DFT results

Formula, Space group, System, Functional, Remark, Result
VFeCoGa, F-43m, -1.6% biaxial strain in the (001) plane, PBEsol+SOC, -, electronic DOS in a window of about ±0.2 eV centered on the Fermi energy 0.818 states/eV per atom; highest spin moment of any atom 0.528 Bohr magnetons; max. abs. orbital moment on a single atom 0.002 Bohr magnetons
Al₂FeIr₂PdTi₂, P-4m2, -, DFT-r2SCAN, -, lowest zone-center optical phonon frequency (negative if imaginary) 110.8 cm⁻¹
potassium strontium iodide KSrI₃, Cmcm, -, B3LYP, -, calculated band gap 5.18 eV
intermetallic YRuGa, P-62m, -, DFT-HSE06, -, volume per atom 18.4 Å³ per atom
HfTaAl2, Cmmm, -, DFT-HSE06, -, formation enthalpy -0.31 eV/atom
CaLaAu2As2, P-3m1, -, DFT-HSE06, -, electronic DOS in a window of about ±0.2 eV centered on the Fermi energy 0.305 states/eV per atom
In2GaAsBi2, Imm2, -, DFT-PBEsol, -, volume per atom 32.3 Å³ per atom
intermetallic TaW₃, Immm, +2% (001) biaxial strain, DFT-HSE06, -, calculated band gap 0.00 eV
intermetallic MgCuZn₂, I4/mmm, -, DFT-PBEsol, -, electronic DOS in a window of about ±0.2 eV centered on the Fermi energy 0.250 states/eV per atom; average vF 10.29 10⁵ m/s; G_Hill 25.48 GPa; Young's modulus (Voigt–Reuss–Hill average) 69.57 GPa; second-order elastic constant C11 103.7 GPa; second-order elastic constant C12 78.98 GPa
sodium silver cadmium sulfide NaAgCdS₂, P3m1, -, PET-OMat-S (machine-learned potential), -, G_Hill 13.35 GPa; Young's modulus (Voigt–Reuss–Hill average) 35.25 GPa; second-order elastic constant C11 75.45 GPa; second-order elastic constant C12 39.85 GPa; second-order elastic constant C13 13.01 GPa; second-order elastic constant C33 39.55 GPa
Cl₄I₂Rb₂Se, I4/mmm, -, DFT-r2SCAN, doubtful, hole effective mass mh* harmonically averaged over directions 1.790 m0
intermetallic SrSn₅, P6/mmm, -, DFT-PBEsol, -, volume per atom 27.6 Å³ per atom
rubidium sodium scandium sulfide RbNa₂Sc₃S₆, Cm, at the lattice parameters of RbNa₂Sc₃Se₆, DFT-PBEsol, "doubtful: a control may not isolate what it is meant to, or may not be quite as described", lowest zone-center optical phonon frequency (negative if imaginary) 60.67 cm⁻¹
SbB3P2As2, P3m1, -, DFT-r2SCAN, -, formation enthalpy -0.13 eV/atom
Zn2CoSn, P63/mmc, -, DFT-PBEsol, -, formation enthalpy -0.02 eV/atom
intermetallic CaAgIn₂, Cmcm, -, DFT-r2SCAN, -, volume per atom 24.1 Å³ per atom